{"formula": "(001) TaMoSi surface", "sg": "Pnma", "case": "slab thickness = 8.0 Å", "xc": "vdW-DF2", "surface energy per unit area [J/m²]": 1.9}
{"formula": "Sn2BiSb3Te8", "sg": "Cm", "case": "neutral Te vacancy (site 5 of 8), 42-atom cell", "xc": "r2SCAN+rVV10", "mean outward displacement of first-shell atoms from the defect site [Å]": -0.116, "maximum host-atom displacement [Å]": 0.228}
{"formula": "rock-salt PbTe", "sg": "Fm-3m", "case": "Re substituting for Pb, 12.5% Re", "xc": "r2SCAN+SOC", "remark": "doubtful: the moment doesn't fit the electron count, so bands are partly filled on this k-mesh", "calculated energy of the lowest unoccupied state relative to the highest occupied state [eV]": 0.000}
{"formula": "Y5Pd4Ga", "sg": "P4/mmm", "case": "neutral Ga monovacancy, 40-atom host supercell, chemical potentials taken from the elemental phases", "xc": "PET-OMat-S (machine-learned potential)", "formation energy E_f [eV]": 1.5}
{"formula": "La2Rh3CuAl4", "sg": "P-4m2", "case": "Mn substituting for Rh (4-fold site), 1 in 12", "xc": "r²SCAN", "substitution energy E_sub [eV]": 1.7}
{"formula": "Ce3AlC", "sg": "R-3m", "case": "Ga replacing Al, substitution level 1/7", "xc": "PET-OMat-S (machine-learned potential)", "substitution energy E_sub [eV]": -0.3}
{"formula": "MgCdZn3Te5", "sg": "Cm", "xc": "HISS+SOC", "calculated E_gap [eV]": 2.2}
{"formula": "(110) Ti3Zn2Ga surface", "sg": "P4/mmm", "case": "slab thickness = 4.0 Å", "xc": "HSE06", "vacuum work function [eV]": 3.8}
{"formula": "(10-10) ordered Ta0.5Nb0.5N surface", "sg": "P-62m", "case": "slab thickness = 10.3 Å", "xc": "r²SCAN", "average nearest-neighbor distance ⟨dNN⟩ [Å]": 2.161, "vertical distance between the film's topmost and bottommost nuclei [Å]": 8.720, "minimum interatomic distance [Å]": 2.035}
{"formula": "Ba2CuF6", "sg": "Cmce", "case": "neutral Cu monovacancy, simulation box of 36 atoms", "xc": "DSH", "calculated energy of the lowest unoccupied state relative to the highest occupied state [eV]": 4.548, "net spin magnetisation per cell [μ_B]": 3, "maximum atom-resolved spin moment [μ_B]": 1.523}
{"formula": "Be4CdTe5", "sg": "I-4m2", "xc": "GGA-PBEsol", "elastic Debye temperature θD [K]": 276.5}
{"formula": "Cs2TlSb", "sg": "Imm2", "case": "(100) surface, 6.9 Å film", "xc": "HLE16", "valence band maximum below the vacuum level [eV]": 2.4}
{"formula": "Pd6AuSb2", "sg": "C2/m", "case": "neutral Au monovacancy, 36-atom host supercell, chemical potentials taken from the elemental phases", "xc": "GGA-PBEsol", "formation energy E_f [eV]": 0.0}
{"formula": "MgAlGaO4", "sg": "Imma", "xc": "HSE06", "atomic volume [A^3/atom]": 10}
{"formula": "TaNbMo2S8", "sg": "Pmm2", "case": "Fe replacing Nb, substitution level 1/4", "xc": "r2SCAN+D3(BJ)", "near-Fermi-level density of states (DOS, window half-width ≈ 0.4 eV) [states/eV per atom]": 0.233}
{"formula": "Ti4CoBi2", "sg": "C2/c", "case": "neutral Bi monovacancy, 28-atom host supercell, chemical potentials taken from the elemental phases", "xc": "GGA-PBEsol", "remark": "doubtful: it relaxed to a cell whose proportions differ from the given one's by over 8%", "formation energy E_f [eV]": 3.1}
{"formula": "Bi8Te3", "sg": "R-3m", "xc": "rVV10", "K0 [GPa]": 34}
{"formula": "PbI2", "case": "Sn replacing Pb in a sheet, substitution level 1/12", "xc": "r²SCAN", "cell length a [Å]": 4.618, "thickness d from the bottommost to the topmost atom [Å]": 3.733, "average bond length at the dopant site (6 nearest neighbors) [Å]": 3.210, "relative change in area per atom [%]": -0.337}
{"formula": "Y2Pt3NiGe4", "sg": "C222", "xc": "BLYP", "remark": "doubtful: the cells may differ in a second way, such as a distortion that only some of them made, so their differences needn't come from the stated change", "near-Fermi-level density of states (DOS, window half-width ≈ 0.4 eV) [states/eV per atom]": 0.550}
{"formula": "(100) Ca2Pd2Ag surface", "sg": "Immm", "case": "slab thickness = 4.5 Å", "xc": "r2SCAN+SOC", "remark": "doubtful", "near-Fermi-level density of states (DOS, window half-width ≈ 0.2 eV) [states/eV per atom]": 0.409}
{"formula": "Ti12SnPb3", "sg": "Imm2", "xc": "PET-MAD-S 1.6 (machine-learned potential)", "K0 [GPa]": 98}
{"formula": "In4Bi", "sg": "C2/m", "xc": "GGA-PBEsol", "near-Fermi-level density of states (DOS, window half-width ≈ 0.2 eV) [states/eV per atom]": 0.462}
{"formula": "GdPd2O4", "sg": "I4_1/a", "case": "neutral Gd antisite on the Pd site, 28-atom host supercell, chemical potentials taken from the elemental phases", "xc": "GGA-PBEsol", "formation energy E_f [eV]": -5.9}
{"formula": "(11-20) Sc4ZnC2Bi surface", "sg": "P-6m2", "case": "slab thickness = 6.7 Å", "xc": "HSE06", "remark": "doubtful: it includes the strain energy of another functional's geometry", "surface energy per unit area [J/m²]": 1.2}
{"formula": "Nb2Fe", "sg": "I4/mmm", "xc": "PBEsol+DMFT", "long-time d-shell moment in the paramagnet (maximum over sites) [μ_B]": 0.699, "highest instantaneous on-site magnetic moment of the d electrons [μ_B]": 1.883}
{"formula": "ceria (CeO2)", "sg": "Fm-3m", "case": "Hf replacing Ce, substitution level 1/8", "xc": "GGA-PBEsol", "cell length a [Å]": 5.358, "average bond length at the dopant site (8 nearest neighbors) [Å]": 2.242, "atomic volume change ΔΩ/Ω0 [%]": -2.208}
{"formula": "NiTa2S6", "case": "neutral Ta monovacancy in a sheet, 27-atom host supercell, chemical potentials taken from the elemental phases", "xc": "SOGGA", "remark": "doubtful: it includes the strain energy of another functional's geometry", "formation energy E_f [eV]": 6.2}
{"formula": "PtSe2", "sg": "R-3m", "measured": "PtSe2 (1T, P-3m1): band gap 0.62 eV (film, bilayer, scanning tunneling spectroscopy)", "xc": "vdW-DF", "calculated E_gap [eV]": 0.5}
{"formula": "Hg3Zn5S4Se4", "sg": "Pm", "case": "neutral Hg antisite on the Zn site (site 4 of 5), simulation box of 32 atoms", "xc": "r²SCAN", "mean outward displacement of first-shell atoms from the defect site [Å]": 0.176, "maximum host-atom displacement [Å]": 0.187}
{"formula": "Rh8Pt3", "sg": "C2/m", "case": "neutral Rh monovacancy (site 2 of 4), in the rhodium-rich limit, using a cell of 33 atoms", "xc": "HSE06", "remark": "doubtful: it includes the strain energy of another functional's geometry", "formation energy E_f [eV]": 1.4}
{"formula": "(100) BaSrCdAs2 surface", "sg": "Cmc2_1", "case": "slab thickness = 9.0 Å", "xc": "r2SCAN+D4", "valence band maximum below the vacuum level [eV]": 3.7}
{"formula": "Ag3Cu2", "sg": "I4/mmm", "xc": "MACE-MPA-0 (machine-learned potential)", "C44 [GPa]": 50.56, "Voigt-Reuss-Hill Poisson ratio ν_VRH": 0.363, "speed of sound (longitudinal, polycrystalline) [km/s]": 3.718, "S-wave velocity of the polycrystalline material [km/s]": 1.722, "elastic Debye temperature θD [K]": 230.9}